DFT results

Task: estimate the r2SCAN result for tetragonal SmRu₂Al₂B (P4/mmm, #123).
Answer: cell volume per atom 16.1 Å^3/atom

Task: estimate the r2SCAN result for orthorhombic Hf₂Ge₃Te (Cmcm, #63).
Answer: cell volume per atom 20.8 Å^3/atom